DFT results

At the LDA (VWN) level, TiCoSi (space group No. 62) shows a density of states N(E) averaged over approximately E_F ± 0.4 eV of 0.769 states/eV per atom.

According to DFT (LDA), ScGe3BiTe6 (space group No. 160) (at p = 4 GPa) (remark: doubtful: the average over energy may be far from the value at the Fermi level itself, and can even change the other way) has a density of states N(E) averaged over approximately E_F ± 0.4 eV of 0.273 states/eV per atom.

At the rMS-RPBEl level, Fe8Al2Si (space group No. 12) (in the ferromagnetic phase) shows a density of states N(E) averaged over approximately E_F ± 0.4 eV of 0.793 states/eV per atom, a spin polarization ratio near the Fermi energy of -17.97 % and a largest local magnetic moment (spin contribution) of 2.199 μ_B.

At the r²SCAN+rVV10 level, Zr4NiPd3Bi4 (space group No. 42) shows a density of states N(E) averaged over approximately E_F ± 0.4 eV of 0.675 states/eV per atom.